r²SCAN gives Sr12Lu23InO48 (Cm) a formation energy from the elements of -3.54 eV/atom. HSE gives YCu3Te3 (R-3) a valence band complexity factor N_v*K* from HSE06 of 0.9, a hole mass m_h along the lowest-mass direction with the HSE06 hybrid functional of 0.24 mₑ, a largest principal hole effective mass (HSE06) of 0.49 mₑ, a smallest HSE06 direct gap between the top two valence bands near the band edge of 0.07 eV, an assured hole Fermi surface complexity factor (HSE06) of 0.9 and an assured DOS mass m_d* for holes from HSE06 of 0.28 mₑ. r²SCAN+rVV10 gives Tb6HgSe4 (C2/m) a mass density of 8.52 g/cc, an energy above the lowest-energy combination of other phases of 61 meV/atom and a density of states at the Fermi level of 0.45 per eV per atom. r²SCAN+rVV10 gives Cs4HfSe4 (I-42m) a mass density of 4.54 g/cc, an energy above the lowest-energy combination of other phases of 29 meV/atom and a cohesive energy (E_coh) of 3.82 eV/atom.